Calculated properties

When the (100) surface of rutile GeO2 (P42/mnm) (4.4 Å film) is calculated with PBEsol, the electron affinity (EA) is 6.0 eV.